DFT results

[r2SCAN+rVV10] tetragonal Sn(100) on top of monoclinic Ta2O5(100): minimum interfacial distance = 2.74 Å, interface dipole Δ = -0.38 eV